First-principles data

Calculations on Au1 Sn1 (P6_3/mmc) (NiAs-type structure, in shear on (10-10) along [-12-10], other stresses relaxed) with r²SCAN (remark: past the first instability in r2SCAN) yield a length of the most stretched Au–Sn bond at 31.5% shear strain of 3.045 Å, a length of the most stretched Au–Sn bond at 33.2% shear strain of 3.072 Å and a length of the most stretched Au–Sn bond at 35% shear strain of 3.103 Å.